Computed values

Crystal	Space group	Functional	Mean atomic volume [Å3/atom]
K2Pd	P6/mmm	PET-OMAD-S (machine-learned potential)	28.1